Computed values

InGa3P3Sb [P3m1], (11-20) surface, 8.1 Å film; HSE06; computed energy gap: 1.81 eV
Au4Pd3 [Immm]; HSE06; computed energy gap: 0.00 eV
In$_2$AuBa$_8$ [C2/m], (110)-oriented surface, t$_{film}$ = 11.2 Å; HSE12s; computed energy gap: 0.00 eV
YCuSi [P-6m2]; HSE06; computed energy gap: 0.00 eV
Li$_2$RbF$_3$ [Immm], (100)-oriented surface, t$_{film}$ = 9.6 Å; r2SCAN+SOC; computed energy gap: 6.67 eV
Al$_5$AgSe$_8$ [P$\bar{4}$2m]; HSE06; computed energy gap: 2.09 eV
Mg3RhAg2 [P4/mmm]; HSE06; computed energy gap: 0.00 eV
AuKS$_3$ [C2/c], (001)-oriented surface, t$_{film}$ = 10.3 Å; AM05; computed energy gap: 1.89 eV